harmonic transition-state theory on r2SCAN+rVV10//rev-vdW-DF2 predicts that the elementary step CHCHCCHC* + * → CHCCHC* + CH* on Rh(100) (remark: the same calculation in rev-vdW-DF2 missed its lab check on barriers) has a log10 of the forward rate constant in s⁻¹ (200 °C) of 3.6, a log10 of the forward rate constant in s⁻¹ (300 °C) of 5.3, a log10 of the forward rate constant in s⁻¹ (400 °C) of 6.5 and a log10 of the backward rate constant in s⁻¹ (300 °C, per site at unit coverages) of -1.7.
harmonic transition-state theory on r2SCAN+rVV10//rev-vdW-DF2 gives *Co(CH2CHCH2)(CO)3 decomposition to *Co(CO)3 + *CH2CHCH2 over the Si-terminated (111) facet of CoSi2 already covered by 8.1 Cl adatoms per nm² (1.49 nm² cell) (remark: the same calculation in rev-vdW-DF2 missed its lab check on clean surfaces' barriers; the surface itself rearranges; a lower path may have been missed; may be too fast, as any rise to the separated fragments isn't counted) a log10 of the forward rate constant in s⁻¹ (200 °C) of -8.8, a log10 of the forward rate constant in s⁻¹ (300 °C) of -4.9, a log10 of the forward rate constant in s⁻¹ (400 °C) of -2.2 and a log10 of the reaction probability per collision from the gas (300 °C, if the layer doesn't block it) of -18.3.
harmonic transition-state theory on optB88-vdW//rev-vdW-DF2 gives the reaction Ru(Me-amd)2(CO)2* + O* → Ru(CH3NC(CH3)NCH2)(Me-amd)(CO)2* + OH* on Ru(0001) (Me-amd: N,N'-dimethylacetamidinate) (remark: the same calculation in rev-vdW-DF2 missed its lab check on barriers; the barrier may be far too high, as the path may not begin at the reactant's lowest pose) a log10 of the forward rate constant in s⁻¹ (200 °C, per site at unit coverages) of -0.6, a log10 of the forward rate constant in s⁻¹ (300 °C, per site at unit coverages) of 1.8, a log10 of the forward rate constant in s⁻¹ (400 °C, per site at unit coverages) of 3.4 and a log10 of the backward rate constant in s⁻¹ (300 °C, per site at unit coverages) of 4.0.
harmonic transition-state theory on r2SCAN+rVV10//rev-vdW-DF2 predicts that the reaction Ti(CH3)2Cp2* → Ti(CH2)(CH3)Cp2* + H* on N/Ti-terminated TiN(100) (remark: the same calculation in rev-vdW-DF2 missed its lab check on barriers) has a log10 of the forward rate constant in s⁻¹ (200 °C) of -0.4, a log10 of the forward rate constant in s⁻¹ (300 °C) of 1.6, a log10 of the forward rate constant in s⁻¹ (400 °C) of 3.1, a log10 of the backward rate constant in s⁻¹ (300 °C, per site at unit coverages) of 7.8 and a log10 of the reaction probability per collision from the gas (300 °C) of -6.6.
harmonic transition-state theory on optB88-vdW//rev-vdW-DF2 gives the reaction Ir(EtCp)(cod)* → Ir(EtCp)* + cod* on Ir(111) precovered with 0.6 (EtCp) per nm² (1.61 nm² cell, cod: 1,5-cyclooctadiene) (remark: the same calculation in rev-vdW-DF2 missed its lab check on clean surfaces' barriers; a lower path, on which other bonds change too, may exist; DFT didn't follow the whole path; may be too fast, as any rise to the separated fragments isn't counted) a log10 of the forward rate constant in s⁻¹ (200 °C) of -5.5, a log10 of the forward rate constant in s⁻¹ (300 °C) of -2.2, a log10 of the forward rate constant in s⁻¹ (400 °C) of 0.2 and a log10 of the reaction probability per collision from the gas (300 °C, if the layer doesn't block it) of -7.0.
harmonic transition-state theory on RPBE//rev-vdW-DF2 gives the reaction AlH2I* → AlH2* + I* on Al-terminated Ni2Al3(10-11) a log10 of the forward rate constant in s⁻¹ (200 °C) of 10.1, a log10 of the forward rate constant in s⁻¹ (300 °C) of 10.5, a log10 of the forward rate constant in s⁻¹ (400 °C) of 10.9, a log10 of the backward rate constant in s⁻¹ (300 °C, per site at unit coverages) of 9.1 and a log10 of the reaction probability per collision from the gas (300 °C) of 0.0.
harmonic transition-state theory on r2SCAN+rVV10//rev-vdW-DF2 gives the reaction HCOOH* → HCO* + OH* on Mo(321) precovered with 2.7 CH2CHCH2 per nm² (1.11 nm² cell) (remark: the same calculation in rev-vdW-DF2 missed its lab check on clean surfaces' barriers) a log10 of the forward rate constant in s⁻¹ (200 °C) of 9.9, a log10 of the forward rate constant in s⁻¹ (300 °C) of 10.5, a log10 of the forward rate constant in s⁻¹ (400 °C) of 10.8 and a log10 of the backward rate constant in s⁻¹ (300 °C, per site at unit coverages) of -3.6.
harmonic transition-state theory on RPBE//rev-vdW-DF2 predicts that the reaction Al(C2H5)2(acac)* → Al(C2H5)(acac)* + C2H5* on Al/Cu-terminated θ-CuAl2(101) (acac: acetylacetonate) (remark: the saddle has no imaginary mode on a rigid slab; the surface itself rearranges; the barrier may be too low, as DFT didn't follow the whole path; the barrier may be far too high, as the path may not begin at the reactant's lowest pose; the reactant is unbound in this method, so this means little) has a log10 of the forward rate constant in s⁻¹ (200 °C) of 0.6, a log10 of the forward rate constant in s⁻¹ (300 °C) of 2.6 and a log10 of the forward rate constant in s⁻¹ (400 °C) of 4.0.
harmonic transition-state theory on RPBE//rev-vdW-DF2 predicts that the reaction Al(N(CH3)2)3* → Al(N(CH3)2)2* + N(CH3)2* on Al/Ni-terminated NiAl(110) precovered with 12.2 Al per nm² (1.64 nm² cell) (remark: may be too fast, as any rise to the separated fragments isn't counted) has a log10 of the forward rate constant in s⁻¹ (200 °C) of 5.5, a log10 of the forward rate constant in s⁻¹ (300 °C) of 6.6, a log10 of the forward rate constant in s⁻¹ (400 °C) of 7.5 and a log10 of the reaction probability per collision from the gas (300 °C) of -7.6.
harmonic transition-state theory on optB88-vdW//rev-vdW-DF2 gives the reaction Ni(dmap)2* → Ni(CH3N(CH3)CH2C(CH3)O)(dmap)* + H* on Ni/Si-terminated NiSi(111) precovered with 5.2 Cl per nm² (1.54 nm² cell, dmap: 1-dimethylamino-2-propoxide) (remark: the same calculation in rev-vdW-DF2 missed its lab check on clean surfaces' barriers; the layer rearranges into a higher form than its reference, and a lower one may exist; the search may have missed a lower arrangement of the layer; may be too fast, as any rise to the separated fragments isn't counted) a log10 of the forward rate constant in s⁻¹ (200 °C) of -1.4, a log10 of the forward rate constant in s⁻¹ (300 °C) of 1.2, a log10 of the forward rate constant in s⁻¹ (400 °C) of 3.1 and a log10 of the reaction probability per collision from the gas (300 °C, if the layer doesn't block it) of 0.0.
harmonic transition-state theory on optB88-vdW//rev-vdW-DF2 predicts that Ti(C6H6)2* splitting into Ti(C6H6)* and C6H6* on the (111) facet of C54-TiSi2, Si-terminated, with 8.8 Si per nm² preadsorbed (1.82 nm² cell) (remark: the same calculation in rev-vdW-DF2 missed its lab check on clean surfaces' barriers; the search may have missed a lower arrangement of the layer; DFT didn't follow the whole path; may be too fast, as any rise to the separated fragments isn't counted) has a log10 of the forward rate constant in s⁻¹ (200 °C) of 6.8, a log10 of the forward rate constant in s⁻¹ (300 °C) of 8.2, a log10 of the forward rate constant in s⁻¹ (400 °C) of 9.2 and a log10 of the reaction probability per collision from the gas (300 °C) of 0.0.
harmonic transition-state theory on optB88-vdW//rev-vdW-DF2 gives Hf(NH2)F(a) → Hf(NH)F(a) + H(a) on HfN(100)-Hf/N (remark: the same calculation in rev-vdW-DF2 missed its lab check on barriers; the barrier may be too low, as DFT didn't follow the whole path) a log10 of the forward rate constant in s⁻¹ (200 °C) of 4.9, a log10 of the forward rate constant in s⁻¹ (300 °C) of 6.3, a log10 of the forward rate constant in s⁻¹ (400 °C) of 7.3 and a log10 of the backward rate constant in s⁻¹ (300 °C, per site at unit coverages) of 1.1.
harmonic transition-state theory on RPBE//rev-vdW-DF2 predicts that the reaction Al(CH3)2Cl* → Al(CH3)Cl* + CH3* on the Al/Co termination of CoAl(110) precovered by Cl at 6.6 per nm² (0.91 nm² cell) (remark: an adsorbed state may be short-lived; may include the slab's own magnetism; the program warned about an electronic state; the layer rearranges into a higher form than its reference, and a lower one may exist; may be too fast, as any rise to the separated fragments isn't counted; the reactant is unbound in this method, so this means little) has a log10 of the forward rate constant in s⁻¹ (200 °C) of 8.1, a log10 of the forward rate constant in s⁻¹ (300 °C) of 8.8 and a log10 of the forward rate constant in s⁻¹ (400 °C) of 9.3.
harmonic transition-state theory on rev-vdW-DF2 predicts that CH3C(C)C(CH)CH3(a) → CH3C(C)C(C)CH3(a) + H(a) on RuAl(110)-Al/Ru (remark: this method missed its lab check on barriers) has a log10 of the forward rate constant in s⁻¹ (200 °C) of 12.3, a log10 of the forward rate constant in s⁻¹ (300 °C) of 12.5, a log10 of the forward rate constant in s⁻¹ (400 °C) of 12.7 and a log10 of the backward rate constant in s⁻¹ (300 °C, per site at unit coverages) of 8.8.
harmonic transition-state theory on RPBE//rev-vdW-DF2 gives the reaction Ta((CH3)3CN)(HN(CH3)2)(N(CH3)2)(NH2)* → Ta((CH3)3CN)(N(CH3)2)(NH2)* + HN(CH3)2* on N-terminated ε-TaN(10-11) a log10 of the forward rate constant in s⁻¹ (200 °C) of 10.3, a log10 of the forward rate constant in s⁻¹ (300 °C) of 10.9, a log10 of the forward rate constant in s⁻¹ (400 °C) of 11.4 and a log10 of the backward rate constant in s⁻¹ (300 °C, per site at unit coverages) of -5.1.